DFT results

We ran TASK on ScBr2I (C2/m) (+2.4% biaxial strain in the (001) plane, other dimensions held) and found that its calculated band-gap energy is 3.49 eV.